Simulation summary

According to HSE06@PBE, a (112̄0)-oriented surface of cadmium zinc telluride (CdZnTe₂) (space group P3m1, no. 156) (9.0 Å film) has an EA of 3.47 eV.
At the PBE0@PBE level, the (010) surface of SnSi2Ge3 (space group Imm2) (18.2 Å film, hydrogen-capped) shows an EA of 3.03 eV.
According to DFT-r2SCAN, a (112̄0)-oriented surface of CaFCl (space group P6₃/mmc, no. 194) (9.8 Å film) has an EA of 1.04 eV.
According to vdW-DF, a 2D sheet of MoSSe (space group Cm, no. 8) (2 layers) (remark: doubtful) has an EA of 4.32 eV.